Simulation summary

Be2GeTiP4 in I-4 | DFT-HSE06 | theoretical band gap Eg: 1.5 eV